Task: estimate the r2SCAN meta-GGA result for RbVO2(SeO4)·3H2O [P21].
Answer: b-axis hole mass mh,b 26 m₀ and m*h (∥ [101]) 43 m₀